{"compound": "cubic AlRu", "space_group": "No. 221", "system": "unsupported Ø 1.47 nm nanowire with [100] axial orientation, made, Al₁₉Ru₁₉ per period, 38 atoms in total", "method": "DFT-r2SCAN", "remark": "not checked against measurements; magnetic here, unlike the bulk, perhaps spuriously", "excess energy over the bulk crystal (0 K) [eV/atom]": 0.601, "excess energy per nominal surface area (0 K) [J/m²]": 2.66}
{"compound": "fluorinated monoclinic HfO2(-111), with 18.3 F per nm²", "system": "O atom (bonded to H and C, and to Hf of the surface; donating an H bond to F) of intact adsorbed iPrOH, coverage 0.76 per nm²", "method": "HSE06 ΔSCF on r2SCAN+rVV10 geometries", "remark": "its lab check passed, but had no case like this; the surface is metastable, as it has a lower form; a bond of the surface opens", "core-level O 1s binding energy (from the vacuum level of the adsorbate-free surface, calibrated to one measured line) [eV]": 539.61, "core-level O 1s binding-energy shift (relative to the substrate's own line) [eV]": 1.66}
{"compound": "4-layer hexagonal (4H) form of LaScO₃", "system": "SG P31c, σij = 0", "method": "HSE06 on r2SCAN+rVV10 geometries", "remark": "not checked against measurements; the 4H hexagonal cell's phonons weren't tested", "calculated band gap [eV]": 5.62}
{"compound": "N substituting for O in amorphous HfO₂ sandwiched between Pt(111) electrodes", "system": "interface 1, 0.9 Å from the electrode's outermost plane, site bonded to 2 Hf and 1 Pt, 9.9×10¹³ /cm²", "method": "DFT-r2SCAN", "remark": "one site in one model; the defect moves or rebonds away from this site; includes a wider rearrangement of the stack; not checked against measurements", "formation energy at the electrode's Fermi level (against N2 molecules and O2 molecules) [eV]": 3.09}